Q: What does DFT (PBEsol) give for Cr₄MoWS₄Se₈ (space group #8) (remark: doubtful: it includes the strain energy of another functional's geometry)?
A: The ΔE_mix vs. P3m1 Cr₂MoS₂Se₄ and P3m1 Cr₂WS₂Se₄ is 4.353 meV per atom.